Computed values

crystal & space group & method & calculated electronic band gap [eV] \\
\hline
W$_3$O$_7$(PO$_4$) & P2$_1$2$_1$2$_1$ & HSE06 & 0.0 \\
Li3Cd2PtO6 & C2/m & HSE06 & 0.0 \\
C$_{19}$H$_{16}$ClNO$_3$ & P2$_1$ & HSE06 & 3.1 \\
BaCa2ZnO4 & Cmcm & HSE06 & 4.7 \\
Ba$_2$UO$_2$(PO$_4$)$_2$ & P$\bar{1}$ & HSE06 & 4.2 \\
ScIn$_3$S$_6$ (scandium indium sulfide) & R3 & GW (G0W0@r²SCAN) & 2.4 \\
intermetallic Mn$_4$Al$_{11}$ & P$\bar{1}$ & r2SCAN & 0.0 \\
FrAgF4 & Immm & r2SCAN & 2.1 \\
BaAgTaS4 & P21/m & HSE06 & 3.0 \\
Sr$_2$BiInTe$_5$ (strontium bismuth indium telluride) & Cmc2$_1$ & HSE06 & 1.4 \\
FeGeO & Amm2 & HSE06 & 0.0 \\
Ca$_{20}$Ge$_9$Si$_3$O$_{44}$ & P1 & r2SCAN & 4.3 \\